1. Heusler LiPd2Ge in Fm-3m, No. 225: DFT-r2SCAN mean atomic volume 13.7 Å3/atom
2. Bi2Sb2Te2S in R-3m, No. 166: r2SCAN+D4 mean atomic volume 31.6 Å3/atom
3. Co2Ir in Cmcm, No. 63: r2SCAN+rVV10 mean atomic volume 12.1 Å3/atom
4. Zr2O in P-31m, No. 162: r2SCAN+rVV10 mean atomic volume 15.8 Å3/atom
5. Mg2IrCu3 in R-3m: DFT-PBEsol mean atomic volume 14.3 Å3/atom
6. Zn3Al2S6 in R3, No. 146: DFT-r2SCAN mean atomic volume 20.7 Å3/atom
7. Ho3CO2 in C2/c: DFT-r2SCAN mean atomic volume 14.3 Å3/atom
8. CuGaSnSe4 in I-4, No. 82: r2SCAN+rVV10 mean atomic volume 24.5 Å3/atom
9. MgPd6Sb in P4/mmm, No. 123: DFT-r2SCAN mean atomic volume 15.7 Å3/atom
10. Sc2HfSe4 in Cmmm, No. 65: DFT-r2SCAN mean atomic volume 22.5 Å3/atom
11. Ca7ZnZr12O32 in Cm, No. 8: DFT-r2SCAN mean atomic volume 14.3 Å3/atom
12. Sr2CaP4 in Fdd2: DFT-r2SCAN mean atomic volume 24.9 Å3/atom
13. LaAg2Ga3 in P6/mmm, No. 191: DFT-r2SCAN mean atomic volume 19.8 Å3/atom
14. Sc2Mg in Cmcm, No. 63: DFT-r2SCAN mean atomic volume 24.0 Å3/atom
15. Ag18ScIn8Al9O36 in P-3m1, No. 164: r2SCANh mean atomic volume 12.7 Å3/atom
16. Bi4As3Se in Pm: r2SCAN+rVV10 mean atomic volume 27.7 Å3/atom